Simulation summary

compound	symmetry	case	functional	remark	formation energy [eV]
Ge2 Si2 Ti3 V1	#47	neutral Ti vacancy (site 3 of 3), 32-atom supercell, elemental reference states	vdW-DF2	doubtful: it includes the strain energy of another functional's geometry	1.04